DFT results

compound, space group, system, theory, remark, result
HfZrO4, Pc, "Si on Hf's site next to Si on Hf's site, polar orthorhombic phase, Hf and Zr in alternate (001) planes, charge -1, spin 1/2, about C1 symmetry, nucleus: Zr with 8 O at 2.15 to 2.62 Å, with the most spin", hybrid DFT (HSE06), this charge is never the stable one, net spin on the atom (in its Voronoi cell) 0.624 electrons; net s spin on the atom (in its PAW sphere) 0.051 electrons; net p spin on the atom (in its PAW sphere) -0.002 electrons; net d spin on the atom (in its PAW sphere) 0.461 electrons; net f spin on the atom (in its PAW sphere) 0.001 electrons
gas-phase dissociation NbO(OH)(OiPr)2 → Nb(OH)(OiPr)2 + O, -, -, B2GP-PLYP-D3(BJ)//ωB97X-D3(BJ), not checked against measurements; a ground state's spin is unsure, bond dissociation energy at 0 K 7.92 eV